Calculated properties

compound	symmetry	system	method	mean outward relaxation of the nearest neighbours around the defect [Å]	max. displacement of host atoms [Å]
Al2In4As3Sb3	P1, no. 1	neutral Sb(In) (site 4 of 4), 24 atoms per supercell	GGA-PBEsol	0.149	0.952
GeSi2N4	Pm, no. 6	neutral V(N) (site 2 of 8), 28 atoms per supercell	GGA-PBEsol	-0.113	0.318
ordered Ga0.8Al0.2P	Imm2, no. 44	neutral V(Ga) (site 2 of 2), 30 atoms per supercell	GGA-PBE	-0.106	0.163
AlGa2InSe6	R3, no. 146	neutral V(Ga) (site 1 of 2), 30 atoms per supercell	GGA-PBEsol	-0.010	0.352
D024 HfPd3	P63/mmc	neutral Pd-on-Hf antisite (site 2 of 2), 32-atom cell	r2SCAN meta-GGA	0.001	0.046
PtMgO2	R-3m, no. 166	neutral Pt(Mg), 28 atoms per supercell	GGA-PBE	-0.034	0.048
ordered Mg0.375Zn0.625O	Amm2, no. 38	neutral V(Mg) (site 2 of 2), 32 atoms per supercell	DFT-LDA	0.221	0.297
Zn2MgO3	P3m1, no. 156	neutral V(Zn) (site 4 of 4), 36 atoms per supercell	GGA-PBEsol	0.261	0.299
zinc germanate	I-42d, no. 122	neutral V(Ge), 28 atoms per supercell	GGA-PBEsol	0.124	0.332
TaNbAsP	Imm2	neutral As-on-Ta antisite, 36-atom cell	GGA-PBEsol	0.039	0.165
ordered Hf0.5Zr0.5O2	Pc, no. 7	neutral V(Zr), 24 atoms per supercell	GGA-PBEsol	0.243	0.855
ScInAlGaO6	R3	neutral Al-on-Ga antisite, 40-atom cell	GGA-PBEsol	-0.058	0.069